Simulation summary

tetragonal Ba2Au4AlSi3 [P-4m2] by DFT-r2SCAN -> plasma frequency ωp 4.83 eV, RMS Fermi velocity 7.00 ×10⁵ m/s, ρ0 × λ 15.1 ×10⁻¹⁶ Ω m², minimum unscreened plasma frequency 4.17 eV, highest plasma frequency ωp in any direction 5.13 eV, ρλ product along the best axis 13.1 ×10⁻¹⁶ Ω m²
Y2PdAl6 [P-3m1] by DFT-r2SCAN -> plasma frequency ωp 3.94 eV, RMS Fermi velocity 5.33 ×10⁵ m/s, ρ0 × λ 18.3 ×10⁻¹⁶ Ω m², minimum unscreened plasma frequency 3.72 eV, highest plasma frequency ωp in any direction 4.04 eV, ρλ product along the best axis 18.1 ×10⁻¹⁶ Ω m²